Computed values

Crystal & Space group & Functional & Remark & Result \\
\hline
WTbO$_{4}$Br & P$\bar{1}$, #2 & HSE06 hybrid DFT & 4f levels left out & calculated least direct gap 3.96 eV; calculated band gap with spin-orbit coupling 3.61 eV; calculated least direct gap with spin-orbit coupling 3.88 eV \\
CaTi$_{2}$O$_{10}$P$_{2}$ & Fdd2, #43 & HSE06 hybrid DFT & - & calculated least direct gap 4.36 eV; calculated band gap with spin-orbit coupling 4.35 eV \\
Tl2ThPuSe4 & P2/m & HSE06 hybrid DFT & - & calculated least direct gap 0.33 eV \\
VTl$_{2}$BrCl$_{5}$ & Imm2, #44 & HSE06 hybrid DFT & - & calculated least direct gap 2.04 eV; calculated band gap with spin-orbit coupling 1.70 eV \\